First-principles data

| Crystal | Symmetry | Theory | Energy of mixing from LiAlO2 and LiGaO2 in the P41212 structure [meV/atom] |
|---|---|---|---|
| AlGa3Li4O8 | No. 5 | GGA-PBE | 2.458 |